Simulation summary

We ran ωB97X-D3(BJ) on gaseous Bi(SH)3⁻ (doublet, anion of: tris(sulfanyl)bismuth) and found that its length of the shortest bond between central Bi and ligand S is 2.508 Å, its longest Bi(center)–S(ligand) distance is 2.770 Å, its narrowest S–Bi–S angle is 86 degrees and its largest S–Bi–S bond angle is 165 degrees.